DFT results

r²SCAN predicts that Al2SSe2 in I41md (remark: doubtful) has a c-axis lattice thermal conductivity at room temperature of 4.716 W m⁻¹ K⁻¹.

HSE predicts that Mg2Rh3In in Cmmm has an electronic density of states near the Fermi level (within about 0.2 eV) of 0.314 states/eV per atom, a Hill shear modulus of 77.10 GPa, a VRH-averaged elastic modulus E of 196.2 GPa, a VRH Poisson's ratio of 0.272, a polycrystalline longitudinal sound velocity of 5.364 km s⁻¹ and an aggregate shear-wave velocity V_S of 3.000 km s⁻¹.

LDA predicts that Mg2Si2AsP3 in C2 (remark: doubtful: it includes the strain energy of another functional's geometry) has a ΔE_f of -0.39 eV/atom.

PET-OMAD-S (machine-learned potential) predicts that wurtzite BeO (+3.6% shear strain between [0001] and [1-100]) has an E(ε) − E(0) of 3.499 meV/atom and a σ_shear of 4.563 GPa.

MACE-MPA-0+D3(BJ) (machine-learned potential) gives AgInSnTe2Se2 in P1 a bulk modulus B_0 of 31 GPa.

r²SCAN gives SrMgAg2In2 in P-3m1 (+3% shear strain between [1-100] and [0001]) an average distance from each atom to its closest neighbor of 2.919 Å, a shortest center-to-vertex distance in the Ag coordination polyhedron of 2.760 Å and a first-shell Ag bond distance (max.) of 3.073 Å.

GGA-PBEsol gives Mg3Lu in Fm-3m an atomic volume of 23.2 Å³ per atom.

GGA-PBEsol predicts that Ca2IrSi in Amm2 has a VRH Poisson's ratio of 0.310, a polycrystalline longitudinal sound velocity of 4.066 km s⁻¹, an aggregate shear-wave velocity V_S of 2.132 km s⁻¹ and a θ_D^el of 248.0 K.

HSE12 gives LaGa3Al4 in P4/mmm an atomic volume of 20.0 Å³ per atom.

GGA-PBEsol gives rock-salt CsF in Fm-3m (-0.8% uniaxial strain along [001]) a m_e* of 0.40 mₑ.

r²SCAN gives CsRb2Mg3H9 in R3m a ΔE_f of -0.33 eV/atom.

r²SCAN gives ScBiO4 in Cmmm an atomic volume of 13.0 Å³ per atom.